| compound | symmetry | system | theory | result | observed |
|---|---|---|---|---|---|
| (010)-oriented TaNbO₅ surface | Cm | slab thickness = 9.6 Å | r2SCAN | ionization energy 6.51 eV | - |
| Cs4NaLiCo2F12 | R3m | - | PBEsol | highest zone-centre vibration of the computed cell 496.9 cm⁻¹; largest spin moment on one atom 2.974 μB | - |
| (112̄0)-oriented TiTaNbC₃ surface | P3m1 | slab thickness = 4.6 Å | PET-MAD-S 1.6 (machine-learned potential) | surface energy 3.88 J/m2 | - |
| Sn₃Si₃Ge₁₀ | Imm2 | point defect As_Sn (next to 2 Ge and 2 Si), sublattice concentration 1/6 | r2SCAN+rVV10 | calculated gap between filled and empty levels 0.000 eV | - |
| TiRuO₄ | P4̄2₁m | point defect N_O (next to 1 Ru and 2 Ti), with 6.25% nitrogen | PBE | density of states within about 0.4 eV of the Fermi level 0.524 states/eV per atom | - |
| (112̄0)-oriented TaMoCN surface | P6̄m2 | slab thickness = 4.4 Å | PBEsol | work function 4.10 eV | - |
| Al₂S₃ (aluminum sulfide) | R3̄c | - | HSE06 | calculated band gap 3.40 eV | Al2S3 (wurtzite): band gap = 4.1 eV (298 K) |
| IrPtGe₂ | Pmc2₁ | - | PBE | lattice constant a 3.723 Å; lattice constant b 6.273 Å; lattice constant c 5.597 Å; density 13.53 g/cm³; mean distance to the nearest neighbour 2.489 Å; shortest distance between two atoms 2.488 Å | - |